Q: What does transition-state theory on optB88-vdW//r2SCAN+rVV10 give for the reaction MoO2Cl2 → MoO2Cl* + Cl* on Ru (0001), bare (1.01 nm² surface unit cell, gas-phase pressure of 10 Pa) (remark: r2SCAN+rVV10 missed its lab check on sticking probabilities; an upper limit; no saddle was found; the adsorbed molecule has a nearly broken bond)?
A: The log10 of the net rate per site in s⁻¹, ignoring competing reactions (150 °C) is 4.3, the log10 of the net rate per site in s⁻¹, ignoring competing reactions (250 °C) is 4.2, the log10 of the net rate per site in s⁻¹, ignoring competing reactions (350 °C) is 4.2 and the log10 of the net rate per site in s⁻¹, ignoring competing reactions (450 °C) is 4.1.

Task: estimate the scalar-relativistic r2SCAN result for an isolated pair of neutral Ag and I atoms (lowest electronic state found, head-on collision, by centre-of-mass energy) (remark: not checked against measurements).
Answer: distance of closest approach (at 1000 eV) 0.726 Å and distance of closest approach (at 3000 eV) 0.524 Å